Calculated properties

crystal & system & functional & remark & lowest segregation energy, referenced to a substitutional site in bulk Si (negative values favour segregation) [eV] \\
\hline
As substituting for Si at the Σ5 (210)[001] symmetric tilt grain boundary in diamond-cubic Si & charge +1, one solute atom per 0.99 nm² & r2SCAN meta-GGA & not checked against measurements; no finite-size charge correction & -0.14 \\